| compound | symmetry | system | method | remark | dipolar hyperfine constant T for ⁴⁷Ti (A∥ = a_iso + 2T) [MHz] |
|---|---|---|---|---|---|
| rutile O2Ti | - | Tc on the Ti site, charge -2, spin 3/2, about Cs symmetry, nucleus: Ti with 6 O at 1.87 to 2.02 Å, 3.56 Å from the atom with the most spin | r2SCAN on HSE06 geometries | hardly checked against measurements for such a metal; this charge is never the stable one; the orbital term is left out, and may be large; in a test radical the isotropic part was over 25% off the all-electron value | -0.64 |
| monoclinic O2Zr | P21/c | F interstitial defect adjacent to Ti on the Zr site, charge -2, spin 1/2, about C1 symmetry, nucleus: Ti with 7 O at 1.97 to 2.44 Å, part of the defect and with the most spin | HSE06 | transition-metal guests' couplings missed their lab check; the orbital term is left out, and may be large | 16.0 |